First-principles data

We ran RPBE//rev-vdW-DF2 on the elementary step CH3OH* + * → CH3O* + H* on Ir(100) (remark: not checked against measurements) and found that its reaction energy for separately adsorbed reactants and products is -0.26 eV.

We ran r2SCAN+rVV10 on the reaction Ga(CH3)3(g) → Ga(CH3)2* + CH3* (dissociative adsorption) at two atoms of one trimer (bare As and bare As) on clean (2×2)-reconstructed InAs(111)B surface (1.92 nm² cell) (remark: not checked against measurements; other bonds change too) and found that its ΔE_rxn from the separated reactants to the product is 0.24 eV.

When the etch step *GeBr3 + HBr(g) → *GeBr3-Br + H (on 1 O) (HBr splitting its H-Br bond; once the site has reacted with 3 HBr) on clean rutile-type GeO2(110) (1.07 nm² cell) is calculated with r2SCAN+rVV10 (remark: not checked against measurements; other bonds change too; sensitive to the slab's thickness), the reaction energy ΔEr (product relative to isolated reactants) is -1.84 eV.

When CH2CH(ads) → CH2C(ads) + H(ads) on HfSi(210) (Si termination, b < c < a setting) is calculated with RPBE//rev-vdW-DF2 (remark: not checked against measurements), the reaction energy for separately adsorbed reactants and products is 0.28 eV.